First-principles data

(010)-oriented Y5ZrSb6 surface in C2/m, monoclinic, 12.8 Å film / HSEsol / mean density of states in a window of roughly ±0.2 eV centred on E_F 0.247 states/eV per atom
(010)-oriented Ca3PdNi surface in P21/m, monoclinic, 4.2 Å film / optPBE-vdW / mean density of states in a window of roughly ±0.2 eV centred on E_F 0.630 states/eV per atom
(110)-oriented IrCoPtAl surface in P4mm, tetragonal, 5.9 Å film / DFT (LDA) / mean density of states in a window of roughly ±0.2 eV centred on E_F 1.159 states/eV per atom / spin polarization around the Fermi energy -52.50 % / maximum site-projected spin moment 1.931 μ_B
V2WRh in P4/mmm, tetragonal / hybrid DFT (HSE06) / mean density of states in a window of roughly ±0.2 eV centred on E_F 0.874 states/eV per atom
SrAuGa2Sn in Imm2, (100) surface, 8.7 Å film / AM05 (remark: doubtful) / mean density of states in a window of roughly ±0.2 eV centred on E_F 0.517 states/eV per atom
(110)-oriented MgNi2Al surface in P4/mmm, tetragonal, 8.1 Å film / DFT (LDA) / mean density of states in a window of roughly ±0.2 eV centred on E_F 0.597 states/eV per atom
Nb2RhCo2 in P4/mbm, tetragonal / rev-vdW-DF2 / mean density of states in a window of roughly ±0.2 eV centred on E_F 0.808 states/eV per atom
In5N3P2 in R3m, rhombohedral / DFT (PBEsol) / mean density of states in a window of roughly ±0.2 eV centred on E_F 0.074 states/eV per atom / G_H 36.06 GPa / aggregate Young's modulus Y (VRH) 95.90 GPa / elastic stiffness coefficient c11 146.1 GPa / elastic stiffness coefficient c12 65.92 GPa / elastic stiffness coefficient c13 60.40 GPa
Ni3Ge in I4/mmm, (100) surface, 7.2 Å film / rev-vdW-DF2 / mean density of states in a window of roughly ±0.2 eV centred on E_F 1.117 states/eV per atom
CrIr in P4/mmm, (101) surface, 8.6 Å film / DFT (r2SCAN) (remark: doubtful: the cells may be in different spin or electronic states, so their differences needn't come from the stated change) / mean density of states in a window of roughly ±0.2 eV centred on E_F 0.971 states/eV per atom
LaNiCu2 in P-1, triclinic / SG4 / mean density of states in a window of roughly ±0.2 eV centred on E_F 0.578 states/eV per atom
titanium diselenide in R-3m, rhombohedral, 2D form, 2 layers / N12 / mean density of states in a window of roughly ±0.2 eV centred on E_F 0.306 states/eV per atom